Computed values

In1 Sc2 Se4 (C2/m) / r2SCAN+rVV10 / shear modulus 23 GPa / Young's modulus 58 GPa
Ge1 Nb4 O32 Sr23 (Cm) / r2SCAN / shear modulus 49 GPa / Young's modulus 125 GPa
SnBrCl (Pnma) / r2SCAN+rVV10 / shear modulus 11 GPa / Young's modulus 28 GPa
Pd9 Ti2 Y1 (P4/mmm) / r2SCAN / shear modulus 81 GPa / Young's modulus 211 GPa
C2 Ta1 Ti3 (R-3m) / r2SCAN / shear modulus 41 GPa / Young's modulus 113 GPa
Al1 Fe47 Ge16 (I4/mmm) / r2SCAN / shear modulus 72 GPa / Young's modulus 189 GPa
trilithium hexafluorogallate (Li3GaF6) (R3) / r2SCAN / shear modulus 35 GPa / Young's modulus 89 GPa
Cd24Zn7CrO32 (Cm) / r2SCAN / shear modulus 20 GPa / Young's modulus 58 GPa
Cu1 Ni2 Ti1 (Pmmn) / r2SCAN / shear modulus 72 GPa / Young's modulus 192 GPa
Ge1 Hg1 K2 S4 (I-42m) / r2SCAN+rVV10 / shear modulus 16 GPa / Young's modulus 40 GPa
B1 Ga1 Na2 O4 (I-4), non-spin-polarized / r2SCAN / shear modulus 51.6 GPa / Young's modulus 134 GPa
Ag3 La1 Sn2 (C2/m) / r2SCAN+rVV10 / shear modulus 29 GPa / Young's modulus 76 GPa
Ag1 In1 Mg2 Se4 (Cm) / r2SCAN+rVV10 / shear modulus 14 GPa / Young's modulus 38 GPa
As5 Fe4 O13 (P-1) / r2SCAN+U / shear modulus 30 GPa / Young's modulus 75 GPa
Cd8 Hg7 Pt1 S8 Se8 (P1) / r2SCAN+rVV10 / shear modulus 14 GPa / Young's modulus 38 GPa
tetragonal barium carbodiimide / r2SCAN / shear modulus 30 GPa / Young's modulus 77 GPa